Simulation summary

We ran PBE+D3(BJ) on AgGa (P-6m2) and found that its ρλ product along [001] is 10.52 10⁻¹⁶ Ω m².
We ran AM05 on hexagonal close-packed Mg and found that its ρλ product along [001] is 8.810 10⁻¹⁶ Ω m².